Simulation summary

1. amorphous InGaZnO4 generated with a cooling rate of 270 K/ps, Ga atom (with a share of the trapped electrons; neighbours O at 1.86, 1.86 and 1.87 Å; nearest metal Zn at 2.53 Å; 1.71 Å from the defect) at an O vacancy with one H 2.1 Å away (charge -1; as H on metal; the missing O was bonded to 1 Ga and 3 Zn; the metals nearest to the vacant site are Ga at 1.7 Å, Zn at 1.8 Å, Zn at 2.0 Å, Zn at 2.6 Å and Zn at 2.7 Å): r²SCAN (remark: a learned potential made the glass; it may ionize in a larger cell; metals trap two of the electrons, and in HSE06 such forms are almost never as stable as charge +1; includes a lasting rearrangement of the glass) gain of s electrons in the atom's sphere (relative to the same atom without the defect) 0.09
2. amorphous ternary oxide containing indium and zinc in a mole ratio of 2 to 1, In atom (with a share of the trapped electrons; neighbours O at 2.20, 2.23, 2.25 and 2.28 Å; nearest metal Zn at 2.56 Å; 2.7 Å from the defect) at interstitial H (charge -1; as a hydroxyl; nearest metals Zn at 2.5 Å, Zn at 2.7 Å, In at 2.7 Å, In at 3.0 Å and In at 3.0 Å): r²SCAN (remark: a learned potential made the glass; the structure isn't a minimum in HSE06; it may ionize in a larger cell; metals trap two of the electrons, and in HSE06 such forms are almost never as stable as charge +1; includes a lasting rearrangement of the glass) gain of s electrons in the atom's sphere (relative to the same atom without the defect) 0.15
3. amorphous Ga-Zn oxide (Ga:Zn = 1:2), Ga atom (with a share of the trapped electrons; neighbours O at 1.86, 1.93 and 2.00 Å; nearest metal Zn at 2.60 Å; 1.72 Å from the defect) at an O vacancy (charge 0; the missing O was bonded to 1 Ga and 3 Zn; nearest metals Zn at 1.5 Å, Ga at 1.7 Å, Zn at 2.2 Å, Zn at 2.2 Å and Zn at 3.3 Å): r²SCAN (remark: a learned potential made the glass) gain of s electrons in the atom's sphere (relative to the same atom without the defect) 0.09